First-principles data

[r2SCAN] HfCrSn2 (Pbam): density = 9.58 g cm⁻³, formation energy ΔE_cp relative to the most competing phases = 60 meV per atom, E_coh = 4.23 eV atom⁻¹, density of states at the Fermi level = 0.49 per eV per atom
[r2SCAN] orthorhombic NiCuO₃ (#44): density = 6.28 g cm⁻³, E_coh = 4.17 eV atom⁻¹, density of states at the Fermi level = 0.321 per eV per atom